Task: estimate the r2SCAN result for AlIr3Si4Y2 in P-4m2, no. 115.
Answer: mean Bader basin volume (Y) 14.5 Å³, mean Bader basin volume (Ir) 25.7 Å³, mean Bader basin volume (Al) 6.8 Å³ and mean Bader basin volume (Si) 13.8 Å³

Task: estimate the r2SCAN result for Rb4RuO5 in C2.
Answer: energy of formation -1.44 eV per atom

Task: estimate the r2SCAN+rVV10 result for Ba2AuP3 in Fmmm.
Answer: electrons per atom (filled shells, Ba 5p) 6.0, band centre from the Fermi level (filled shells, Ba 5p) -13.33 eV, electrons per atom (filled shells, Au 5d) 9.5, band centre from the Fermi level (filled shells, Au 5d) -5.12 eV, electrons per atom (filled shells, P 3p) 4.1 and band centre from the Fermi level (filled shells, P 3p) -2.69 eV

Q: What does r2SCAN+rVV10 give for MnNiSe2 in P4/mmm, no. 123?
A: The plasma frequency is 1.27 eV, the rms Fermi velocity is 3.22 ×10⁵ m/s, the resistivity times mean free path is 104 ×10⁻¹⁶ Ω m², the lowest plasma frequency is 1.24 eV, the highest plasma frequency is 1.33 eV and the resistivity times mean free path along best axis is 95.4 ×10⁻¹⁶ Ω m².

Q: What does r2SCAN give for CuGaAl4 in C2/m?
A: The volume is 15.2 Å³ per atom.

Task: estimate the r2SCAN result for CuGaHf in P-6m2, no. 187.
Answer: mean Bader basin volume (Hf) 14.6 Å³, mean Bader basin volume (Cu) 15.9 Å³ and mean Bader basin volume (Ga) 17.7 Å³

Task: estimate the r2SCAN result for Cu3F12Rb2Sr in C2/m, no. 12.
Answer: spin polarisation of current -62 %

Q: What does r2SCAN give for ScCm2NbO7 in Imma, no. 74?
A: The mean Bader charge (Sc) is 2.13 e, the mean Bader charge (Cm) is 2.15 e, the mean Bader charge (Nb) is 2.91 e and the mean Bader charge (O) is -1.33 e.

Q: What does r2SCAN+U+rVV10 give for BrCl3CrRb2 in Aea2, no. 41?
A: The nearest neighbours (Cr–Cl) is 2.39 Å, the nearest neighbours (Cr–Br) is 2.61 Å, the nearest neighbours (Rb–Cl) is 3.32 Å and the nearest neighbours (Rb–Br) is 3.33 Å.

Q: What does r2SCAN shifted to the HSE06 gap give for Ca2Nb2O7 in P-1?
A: The refractive index at long wavelengths is 1.89, the electronic permittivity is 3.59, the refractive index at 589 nm is 1.93, the birefringence at long wavelengths is 0.068, the birefringence at 589 nm is 0.074 and the Abbe number is 39.
In experiments on Ca2Nb2O7 (phase not stated), the refractive index is 2.17 (single crystal, greatest principal value).

Task: estimate the r2SCAN shifted to the HSE06 gap result for K2PdS2 in Immm, no. 71.
Answer: refractive index at 589 nm (along a) 2.86, refractive index at 589 nm (along b) 2.44 and refractive index at 589 nm (along c) 1.97

Task: estimate the r2SCAN result for Hf3Zn5 in Cmcm, no. 63.
Answer: absorption of a small sphere in water (400 to 700 nm) 20 μm²/μm³ and absorption of a small sphere in water (700 to 1350 nm) 4.8 μm²/μm³

Q: What does r2SCAN+rVV10 give for La8SSb3Te4 in R-3m, no. 166?
A: The interband ε2 (3 eV) is 7.3 and the interband ε2 (5 eV) is 8.3.

Q: What does r2SCAN give for Cu3La3Zn in Cmcm, no. 63?
A: The field gradient Vzz (Zn) is -2.99 ×10²¹ V/m², the field gradient's asymmetry (Zn) is 0.65, the quadrupole coupling size (Zn) is 8.83 MHz and the highest NQR line (Zn) is 2.48 MHz.

Task: estimate the r2SCAN result for CTi3V3 in Fd-3m, no. 227 (remark: metallic, and in good metals electrons carry most of the heat).
Answer: bulk over shear modulus 3.12, longitudinal sound speed 6.51 km/s, transverse sound speed 3.09 km/s, mean sound speed 3.47 km/s, Debye temperature 432 K and minimum lattice thermal conductivity 1.2 W/(m K)

Q: What does r2SCAN give for Rb3Na(BO3)2 in P-3m1?
A: The mean Bader basin volume (Rb) is 26.4 Å³, the mean Bader basin volume (Na) is 9.0 Å³, the mean Bader basin volume (B) is 1.6 Å³ and the mean Bader basin volume (O) is 19.1 Å³.